{"formula": "AuLaSb2", "sg": "P4/nmm", "xc": "LDA", "compression modulus [GPa]": 80}